Compound & Symmetry & Theory & Result \\
\hline
C28H24N4O14S6 & P-1 & r²SCAN+rVV10 & electrons per atom (filled shells, N 2p) 1.8; band centre from the valence band top (filled shells, N 2p) -8.16 eV; electrons per atom (filled shells, S 3p) 3.5; band centre from the valence band top (filled shells, S 3p) -3.35 eV \\
ScTiCoIr & F-43m & DFT-r2SCAN & electrons per atom (filled shells, Sc 3d) 2.0; band centre from the Fermi level (filled shells, Sc 3d) -2.78 eV; electrons per atom (filled shells, Ti 3d) 2.8; band centre from the Fermi level (filled shells, Ti 3d) -2.47 eV; electrons per atom (filled shells, Co 3d) 7.8; band centre from the Fermi level (filled shells, Co 3d) -2.31 eV \\
GdYO2Te & I4mm & DFT-r2SCAN & electrons per atom (filled shells, O 2p) 4.9; band centre from the valence band top (filled shells, O 2p) -4.02 eV; electrons per atom (filled shells, Te 5s) 1.7; band centre from the valence band top (filled shells, Te 5s) -10.49 eV; electrons per atom (filled shells, Te 5p) 4.7; band centre from the valence band top (filled shells, Te 5p) -1.94 eV \\
HfNi6Sn & P4/mmm & DFT-r2SCAN & electrons per atom (filled shells, Hf 5d) 3.3; band centre from the Fermi level (filled shells, Hf 5d) -3.16 eV; electrons per atom (filled shells, Ni 3d) 8.9; band centre from the Fermi level (filled shells, Ni 3d) -1.91 eV; electrons per atom (filled shells, Sn 5s) 1.4; band centre from the Fermi level (filled shells, Sn 5s) -8.67 eV \\
C6H6Br2O3 & C2/c & r²SCAN+rVV10 & electrons per atom (filled shells, C 2p) 2.6; band centre from the valence band top (filled shells, C 2p) -5.57 eV; electrons per atom (filled shells, H 1s) 0.5; band centre from the valence band top (filled shells, H 1s) -7.79 eV; electrons per atom (filled shells, O 2p) 4.8; band centre from the valence band top (filled shells, O 2p) -5.77 eV \\
In2Sb2O5Cl2 & P-1 & r²SCAN+rVV10 & electrons per atom (filled shells, In 5s) 0.6; band centre from the valence band top (filled shells, In 5s) -5.31 eV; electrons per atom (filled shells, In 5p) 0.7; band centre from the valence band top (filled shells, In 5p) -3.39 eV; electrons per atom (filled shells, Sb 5s) 1.5; band centre from the valence band top (filled shells, Sb 5s) -5.90 eV \\
palladium diarsenide (PdAs2) & C2/c & DFT-r2SCAN & electrons per atom (filled shells, Pd 4d) 9.2; band centre from the valence band top (filled shells, Pd 4d) -2.92 eV; electrons per atom (filled shells, As 4s) 1.6; band centre from the valence band top (filled shells, As 4s) -11.00 eV; electrons per atom (filled shells, As 4p) 3.3; band centre from the valence band top (filled shells, As 4p) -3.40 eV \\
LaZnPO & P4/nmm & DFT-r2SCAN & electrons per atom (filled shells, P 3p) 4.5; band centre from the valence band top (filled shells, P 3p) -2.48 eV; electrons per atom (filled shells, O 2p) 4.7; band centre from the valence band top (filled shells, O 2p) -3.46 eV \\
YMnNi2 & R-3m & DFT-r2SCAN & electrons per atom (filled shells, Y 4d) 2.2; band centre from the Fermi level (filled shells, Y 4d) -2.26 eV; electrons per atom (filled shells, Mn 3d) 5.6; band centre from the Fermi level (filled shells, Mn 3d) -2.96 eV; electrons per atom (filled shells, Ni 3d) 8.9; band centre from the Fermi level (filled shells, Ni 3d) -1.89 eV \\
Hf2TiIr2In3 & Amm2 & DFT-r2SCAN & electrons per atom (filled shells, In 5s) 1.1; band centre from the Fermi level (filled shells, In 5s) -6.47 eV; electrons per atom (filled shells, In 5p) 2.3; band centre from the Fermi level (filled shells, In 5p) -3.48 eV \\
Y8SiAs4S3 & R-3m & DFT-r2SCAN & electrons per atom (filled shells, Y 4d) 2.0; electrons per atom (filled shells, Si 3p) 3.3; band centre from the Fermi level (filled shells, Si 3p) -1.84 eV; electrons per atom (filled shells, As 4s) 1.5; band centre from the Fermi level (filled shells, As 4s) -11.17 eV; electrons per atom (filled shells, As 4p) 4.0 \\
AcCrO4Cl & C2/m & DFT-r2SCAN & electrons per atom (filled shells, Cl 3p) 5.4; band centre from the valence band top (filled shells, Cl 3p) -0.78 eV; electrons per atom (filled shells, O 2p) 4.6; band centre from the valence band top (filled shells, O 2p) -2.77 eV \\